Simulation summary

| crystal | system | functional | remark | permeation barrier (highest point on the lowest-barrier path through the glass, relative to the free gas) [eV] | activation energy for diffusion, from the most stable site to the top of the easiest path through the glass [eV] |
|---|---|---|---|---|---|
| low-k organosilicate glass (SiCOH) with a 1:3 CH3:Si ratio (Si30C10O55H30 supercell) | one HF molecule, at the bottleneck of one simulation cell, in a ring of 10 Si and 10 O, centered 2.62 Å from the nearest atom of the unperturbed glass, shortest contact H–H 2.14 Å | PBE0-D3(BJ) on r2SCAN+rVV10 geometries | not checked against measurements; the glass is a bond-switching model | -0.13 | 0.34 |